| Compound | Space group | Case | Theory | Result |
|---|---|---|---|---|
| M-LiTa<sub>3</sub>O<sub>8</sub> | - | (110) slab | DFT (r2SCAN) | surface energy 1.0 J/m² |
| Co<sub>4</sub>Ni<sub>4</sub>Cu intermetallic | I4/mmm | - | DFT (r2SCAN) | volume 11 Å³ per atom |